First-principles data

formula; system; method; scissile H–N bond distance [Å]; Mayer bond order of the H–N bond broken in the reaction; hydrogen–oxygen distance for the bond that the reaction forms [Å]; Mayer bond index of the H-O bond that the reaction creates; silicon–nitrogen distance for the bond that the reaction forms [Å]; Mayer bond index of the Si-N bond that the reaction creates
reactant-side complex of the vapor-phase reaction between NH₃ and Si(O)(OSiH₃)₂ that produces Si(OH)(NH₂)(OSiH₃)₂; "singlet; second reactant: a molecular model of a silanone, which is an Si=O; surface modeled: silica"; ωB97X-D3(BJ); 1.02; 0.96; 2.97; 0.00; 1.93; 0.67